Within DFT (r2SCAN), hexagonal O12RbSe2V3 [P6_3, no. 173] is found to have a valence-band hole effective mass within the ab plane of 3.2 m_0.

monoclinic Ac2K3SmTe6 [C2/m, no. 12] was studied in r²SCAN+rVV10, where its m*_h (22° off [101]) equals 0.58 m_0, its hole effective mass along [010] equals 0.63 m_0 and its m*_h (19° off [10−1]) equals 2.2 m_0.

rhombohedral AgIrLa2O6 [R-3, no. 148] was studied in DFT (r2SCAN), where its valence-band hole effective mass within the ab plane equals 10 m_0 and its m*_h,∥c equals 5.0 m_0.

orthorhombic MnN2Na2 [Ibam, no. 72] was studied in DFT (r2SCAN), where its m*_h,∥c equals 1.2 m_0 and its hole effective mass along [010] equals 24 m_0.

Within DFT (r2SCAN), monoclinic CuH3LiNa [P2_1/m, no. 11] is found to have a hole effective mass along [010] of 0.42 m_0, a m*_h (10° off [101]) of 3.7 m_0 and a m*_h (17° off [10−1]) of 9.1 m_0.

trigonal Cl6ScSnTl [P312, no. 149] was studied in r²SCAN+rVV10, where its valence-band hole effective mass within the ab plane equals 6.7 m_0 and its m*_h,∥c equals 5.4 m_0.

Within r²SCAN+U, rhombohedral manganic sulfate [R-3, no. 148] is found to have a valence-band hole effective mass within the ab plane of 30 m_0 and a m*_h,∥c of 19 m_0.

Within r²SCAN+U+rVV10, MnGa2Cl8 [Pc] is found to have a hole effective mass at 6° from the normal to the bc plane of 7.0 m_0, a hole effective mass m_h* at 6° from [001] of 30 m_0 and a hole effective mass along [010] of 37 m_0.

Ba3La7Cr7Ti3O30 [P1] was studied in r²SCAN+U, where its hole band mass in a direction inclined at 2° to [100] equals 6.1 m_0, its hole effective mass along [010] equals 10 m_0 and its hole effective mass perpendicular to the ab plane equals 43 m_0.

monoclinic FO4Sb3 [Cc, no. 9] was studied in r²SCAN+rVV10, where its m*_h,∥c equals 2.9 m_0 and its hole effective mass along [010] equals 5.4 m_0.

Within r²SCAN+rVV10, NpSe2BrCl [P-1] is found to have a m*_h (14° off [01−1]) of 19 m_0, a m*_h (13° off [101]) of 22 m_0 and a m*_h (22° off [1−1−1]) of 50 m_0.

mawsonite (Cu6Fe2S8Sn) was studied in DFT (r2SCAN), where its valence-band hole effective mass within the ab plane equals 0.75 m_0 and its m*_h,∥c equals 1.5 m_0.

Within r²SCAN+rVV10, monoclinic C5H8O4 [C2/c, no. 15] is found to have an effective hole mass m_h parallel to [10−1] of 1.0 m_0, a hole effective mass along [010] of 6.3 m_0 and a m*_h (19° off [101]) of 42 m_0.

hexagonal CoDy3GaSe7 [P6_3, no. 173] was studied in DFT (r2SCAN), where its valence-band hole effective mass within the ab plane equals 2.0 m_0 and its m*_h,∥c equals 2.6 m_0.

tapiolite iron(II) tantalate was studied in r²SCAN+U, where its m*_h,∥c equals 7.8 m_0.

Within r²SCAN+rVV10, K3BrF2 [Immm] is found to have an effective mass of holes in the a direction of 0.68 m_0 and a hole effective mass along [010] of 7.9 m_0.

Within DFT (r2SCAN), tetragonal Al6Ca4CrO16 [I-4, no. 82] is found to have a valence-band hole effective mass within the ab plane of 11 m_0 and a m*_h,∥c of 11 m_0.

C16H12BrN3S [P-1] was studied in r²SCAN+rVV10, where its m*_h (10° off [101]) equals 3.1 m_0, its hole band mass in a direction inclined at 23° to [100] equals 3.2 m_0 and its effective hole mass at 7 degrees from the direction perpendicular to the a–c plane equals 15 m_0.

Within r²SCAN+rVV10, triclinic C6H6N4O8 [P-1, no. 2] is found to have a m*_h (3° off [110]) of 2.2 m_0, a m*_h (15° off [1−11]) of 27 m_0 and a m*_h (18° off [10−1]) of 46 m_0.

LaCrSbO6 [Cc] was studied in r²SCAN+U, where its hole effective mass at 13° from the normal to the bc plane equals 4.4 m_0, its hole effective mass m_h* at 13° from [001] equals 15 m_0 and its hole effective mass along [010] equals 15 m_0.

monoclinic CsO6Se2Sm [C2/c, no. 15] was studied in DFT (r2SCAN), where its hole band mass in a direction inclined at 3° to [100] equals 1.6 m_0, its hole effective mass along [010] equals 5.6 m_0 and its hole effective mass at 3° from the c* axis equals 23 m_0.

Rb3Bi3ZrS8 [R-3m] was studied in r²SCAN+rVV10, where its valence-band hole effective mass within the ab plane equals 0.70 m_0 and its m*_h,∥c equals 4.8 m_0.

ZnCrP2O7 [P-1] was studied in r²SCAN+U, where its m*_h,∥c equals 5.9 m_0.

rhombohedral Br6PuTl [R-3, no. 148] was studied in r²SCAN+rVV10, where its valence-band hole effective mass within the ab plane equals 14 m_0 and its m*_h,∥c equals 11 m_0.

Within r²SCAN+rVV10, orthorhombic Po2PtRb2 [Immm, no. 71] is found to have a hole effective mass along [010] of 0.42 m_0, an effective mass of holes in the a direction of 1.0 m_0 and a m*_h,∥c of 15 m_0.

Within DFT (r2SCAN), monoclinic H2I2O3Pb3 [C2/m, no. 12] is found to have a hole effective mass along [010] of 0.84 m_0, a hole band mass in a direction inclined at 6° to [100] of 3.7 m_0 and a hole effective mass at 6° from the c* axis of 9.1 m_0.

Within DFT (r2SCAN), monoclinic LiMo2NpO8 [C2, no. 5] is found to have a hole band mass in a direction inclined at 2° to [100] of 8.0 m_0, a hole effective mass along [010] of 14 m_0 and a hole effective mass at 2° from the c* axis of 32 m_0.

Within r²SCAN+rVV10, tetragonal Bi4Ca8H2O [I4/mmm, no. 139] is found to have a valence-band hole effective mass within the ab plane of 0.91 m_0 and a m*_h,∥c of 0.19 m_0.

trigonal KO8PaV2 [P-3m1, no. 164] was studied in DFT (r2SCAN), where its valence-band hole effective mass within the ab plane equals 2.1 m_0 and its m*_h,∥c equals 3.9 m_0.

rhombohedral Cd2Li2PSb [R3m, no. 160] was studied in DFT (r2SCAN), where its valence-band hole effective mass within the ab plane equals 0.22 m_0 and its m*_h,∥c equals 1.1 m_0.

triclinic Cl6Cu2Fe [P-1, no. 2] was studied in r²SCAN+U+rVV10, where its hole band mass in a direction inclined at 3° to [100] equals 1.8 m_0, its effective hole mass at 18 degrees from the direction perpendicular to the a–c plane equals 30 m_0 and its hole effective mass at 19° from the c* axis equals 50 m_0.

Within r²SCAN+rVV10, Rb2SCl4 [I4/mmm] is found to have a valence-band hole effective mass within the ab plane of 9.7 m_0.